First-principles data

A substitutional Zn impurity at the Al site in InAlTe3 (space group No. 9) (1 in 6) was studied in BLYP+D3(BJ), where its calculated largest eigenvalue gap in the neighborhood of the Fermi level equals 0.846 eV and its calculated occupied-unoccupied gap equals 0.000 eV.